Simulation summary

| formula | symmetry | functional | nearest neighbours (Cu–Au) [Å] | nearest neighbours (Ni–Au) [Å] |
|---|---|---|---|---|
| NiCu$_{2}$Au$_{2}$ | C2/m | r2SCAN meta-GGA | 2.60 | 2.61 |